A C atom (in C12H33HfN4; bonded to 3 H and N; 2.3 Å above the adsorbate-free surface's top heavy atom; one of 2 alike) of reacted Hf(NEtMe)4 (turned into C12H33HfN4 (with H from the slab, on O)) on (0001) surface of α-quartz (SiO$_2$) with 9.7 geminal silanol groups per nm² (coverage 0.70 per nm²) was studied in r2SCAN ΔSCF on r2SCAN+rVV10 geometries (remark: not checked against measurements; other products may be lower), where its C 1s binding-energy shift relative to gas-phase Hf(NEtMe)4 (C bonded to 3 H and N), averaged over 4 atoms of this kind equals 0.03 eV, its initial-state contribution to the C 1s core-level binding-energy shift relative to C bonded to 3 H and N in gaseous Hf(NEtMe)4, averaged over 4 such atoms equals 0.79 eV and its final-state (screening) contribution to the C 1s core-level shift relative to C bonded to 3 H and N in gaseous Hf(NEtMe)4, a mean over 4 such atoms equals -0.76 eV.
The reaction O-AlMeCl* + H2O → O-AlCl(OH)* + CH4 (co-reactant's ligand exchange; following O-H* + AlMe2Cl → O-AlMeCl* + CH4; the grafted Al is bonded to two O and one OH of the surface) on hydroxylated monoclinic-phase HfO$_2$(001) at 7.6 bridging OH per nm² (1.06 nm² cell) was studied in HSE06-D3(BJ)//r2SCAN+rVV10, where its theoretical E$_{gap}$ (thin slab, incl. surface states, before reaction) equals 5.11 eV, its highest occupied orbital energy E$_{HOMO}$ of the unreacted slab (vacuum level at zero) equals -7.44 eV, its slab LUMO energy relative to vacuum before the reaction step equals -2.34 eV, its theoretical E$_{gap}$ (thin slab, incl. surface states, after reaction, any gas product removed) equals 5.66 eV, its vacuum-aligned highest occupied eigenvalue of the slab in the final state without any gas-phase product equals -7.97 eV and its vacuum-aligned lowest empty level of the slab after reaction and purge of any gaseous product equals -2.32 eV.
Within DD-PBE0 on HSE06 geometries, interstitial Mo in α-Al2O3 (space group R-3c) (charge +2, spin 1, about S6 symmetry, nucleus: Mo with 6 O at 2.07 Å and 2 Al at 2.30 Å, part of the defect and with the most spin) is found to have a net unpaired spin inside the atomic Voronoi polyhedron of 1.554 electrons.